Computed values

crystal; space group; case; theory; work function [eV]
W4MoO12; I4/mmm; (310) surface; r2SCAN meta-GGA; 4.84
(111)-oriented tetragonal Nb5Ge3 surface; -; -; r2SCAN meta-GGA; 4.18
(221)-oriented γ′-Ni3Al surface; Pm-3m, #221; -; r2SCAN meta-GGA; 4.54
(010)-oriented FeSbTe surface; P21/c, #14; -; r2SCAN meta-GGA; 4.61
(111)-oriented La3Tl surface; Pm-3m, #221; -; r2SCAN meta-GGA; 3.12
(100)-oriented Th3Si4 surface; Immm, #71; -; r2SCAN meta-GGA; 3.16
Cr2TiS4; C2/m; (100) surface; r2SCAN meta-GGA; 5.42
Mn5Co3; Cmmm; (111) surface; r2SCAN meta-GGA; 3.90